Simulation summary

Crystal; System; Theory; Remark; q_Bader(Sn) [e]; Σq_Bader over the ligands [e]; Outward movement of the Sn atom [Å]; Shortest tin–surface bond length [Å]; Residual coordination number of the Sn atom to the surface
bare rutile SnO2(110); top Sn atom (originally bonded to 5 O) carrying 3 OiPr (the surface has 3 H on its O atoms), 1.29 nm² cell; r2SCAN+rVV10; "a state may be metastable; sensitive to the slab's thickness"; 2.52; -1.84; 2.35; 2.08; 3